Calculated properties

rSCAN gives As3 Pb1 Pd4 Sr2 (space group P-4m2) (-0.75% biaxial strain in the (110) plane) a calculated bandgap energy of 0.0 eV.

LDA predicts that ordered Mg0.375Cd0.25Zn0.375S (space group Cm) (at 12 GPa) has a calculated bandgap energy of 1.9 eV.